According to r²SCAN-D4/SMD//B3LYP-D4, attack by HF2⁻(aq) on the SiON model cluster Si(OSiH3)(NH2)2-NHSiH3 with rupture of the Si–N bond (3 further explicit waters, etchant at 1 mol/L, associative path) (remark: this method missed its lab check) has a free energy of the product complex with respect to the isolated reactants at 25 °C of -54.5 kJ/mol.
At the ωB97M-V/SMD//B3LYP-D4 level, H2F3⁻-mediated Si–O bond scission in the SiO2 model cluster Si(OSiH3)2(OH)-OSiH3 in water (3 further explicit waters, etchant at 1 mol/L, associative path) (remark: this method missed its lab check) shows a free energy of the product complex with respect to the isolated reactants at 25 °C of 20.0 kJ/mol.
At the r²SCAN-D4/SMD//B3LYP-D4 level, H3O⁺-assisted cleavage of the Si–O bond by HF in water for the Si(OH)F2-OSiH3 cluster model of SiO2 (3 further explicit waters, etchant at 1 mol/L, its parts already together, associative path) (remark: this method missed its lab check) shows a free energy of the product complex with respect to the isolated reactants at 25 °C of 27.4 kJ/mol.
According to r²SCAN-D4/SMD//B3LYP-D4, the aqueous cleavage of the Si-N bond of Si(OH)3-N(SiH3)2 (a cluster model of silicon nitride) by H2F3⁻ (3 further explicit waters, etchant at 1 mol/L, associative path) (remark: this method missed its lab check) has a free energy of the product complex with respect to the isolated reactants at 25 °C of -34.9 kJ/mol.
At the LC-ωPBE-D3(BJ)/SMD//B3LYP-D4 level, the aqueous cleavage of the Si-Si bond of SiH-Si across the dimer of a nine-atom cage cut from Si(100) and capped with H (a cluster model of silicon) by OH⁻ (3 further explicit waters, etchant at 1 mol/L, associative path) (remark: this method missed its lab check) shows a free energy of the product complex with respect to the isolated reactants at 25 °C of -53.1 kJ/mol.
According to ωB97M-V/SMD//B3LYP-D4, the wet-etch step in which HCl in water breaks the Ge-O bond of Ge(OH)3-OSiH3 (cluster model of the oxide formed on SiGe) (3 further explicit waters, etchant at 1 mol/L, its parts already together, associative path) (remark: this method missed its lab check) has a free energy of the product complex with respect to the isolated reactants at 25 °C of 14.5 kJ/mol.
At the ωB97M-V/SMD//B3LYP-D4 level, the H3PO4-aided aqueous reaction of water with the SiO2 model cluster SiF3-OSi(OH)3 that breaks the Si–O bond (3 further explicit waters, etchant at 1 mol/L, associative path) (remark: this method missed its lab check) shows a free energy of the product complex with respect to the isolated reactants at 25 °C of 21.0 kJ/mol.
At the ωB97M-V/C-PCM//B3LYP-D4 level, the aqueous cleavage of the V-O bond of VO(OH)2-OVO(OH)2 (a cluster model of V2O5) by HF2⁻ (3 further explicit waters, etchant at 1 mol/L, a path on which the metal first binds the new group) (remark: this method missed its lab check; includes the metal's uptake of water; the metal may hold too few waters; forms with a further bridge, which can be much lower, were left out) shows a free energy of the product complex with respect to the isolated reactants at 25 °C of 6.0 kJ/mol.
At the PBE0-D3(BJ)/SMD//B3LYP-D4 level, the aqueous cleavage of the Si-Si bond of Si(OSiH3)(SiH3)(OH)-SiH3 (a cluster model of silicon with oxygen) by HF2⁻ (3 further explicit waters, etchant at 1 mol/L, associative path) (remark: this method missed its lab check) shows a free energy of the product complex with respect to the isolated reactants at 25 °C of -87.0 kJ/mol.
According to DLPNO-CCSD(T)/CBS//B3LYP-D4 plus ωB97M-V/SMD solvation, Si–O scission by 2 HF(aq) in the SiF3-OSiH3 cluster representing SiO2 (3 further explicit waters, etchant at 1 mol/L, its parts already together, associative path) (remark: this method missed its lab check) has a free energy of the product complex with respect to the isolated reactants at 25 °C of 1.9 kJ/mol.
At the ωB97M-V/SMD//B3LYP-D4 level, the aqueous cleavage of the Ge-O bond of Ge(OH)3-OSi(OH)3 (a cluster model of SiGe's oxide) by HF (3 further explicit waters, etchant at 1 mol/L, associative path) (remark: this method missed its lab check) shows a free energy of the product complex with respect to the isolated reactants at 25 °C of 15.2 kJ/mol.
According to ωB97M-V/SMD//B3LYP-D4, the reaction of Si(OH)2F-F with aqueous H3O⁺ that breaks the Si-F bond by acid hydrolysis (3 further explicit waters, etchant at 1 mol/L, associative path) (remark: this method missed its lab check; probably too high, as the hydronium must stay beside the bond) has a free energy of the product complex with respect to the isolated reactants at 25 °C of 62.5 kJ/mol.
According to PBE0-D3(BJ)/SMD//B3LYP-D4, the aqueous cleavage of the Si-N bond of Si(OPO(OH)2)(OH)2-NHSiH3 (a cluster model of nitride in phosphoric acid) by acid hydrolysis with H3O⁺ (3 further explicit waters, etchant at 1 mol/L, associative path) (remark: this method missed its lab check) has a free energy of the product complex with respect to the isolated reactants at 25 °C of -56.6 kJ/mol.
According to LC-ωPBE-D3(BJ)/SMD//B3LYP-D4, the breaking of the silicon–silicon bond in SiH2(OH)-Si(SiH3)(GeH3)2 (a molecular model of SiGe) by the F⁻ ion in water (3 further explicit waters, etchant at 1 mol/L, associative path) (remark: this method missed its lab check) has a free energy of the product complex with respect to the isolated reactants at 25 °C of -31.9 kJ/mol.
According to r²SCAN-D4/SMD//B3LYP-D4, the aqueous cleavage of the Si-O bond of Si(OH)F2-OSiH3 (a cluster model of SiO2) by NH2O⁻ (3 further explicit waters, etchant at 1 mol/L, associative path) (remark: this method missed its lab check) has a free energy of the product complex with respect to the isolated reactants at 25 °C of -37.4 kJ/mol.
At the PBE0-D3(BJ)/SMD//B3LYP-D4 level, the aqueous cleavage of the Si-O bond of Si(OH)3-OAl(OH)3⁻ (a cluster model of a silicate of Al) by HF2⁻ (3 further explicit waters, etchant at 1 mol/L, associative path) (remark: this method missed its lab check; continuum solvation is poor at so high a charge; includes the metal's uptake of water; the metal may hold too few waters; forms with a further bridge, which can be much lower, were left out) shows a free energy of the product complex with respect to the isolated reactants at 25 °C of 12.6 kJ/mol.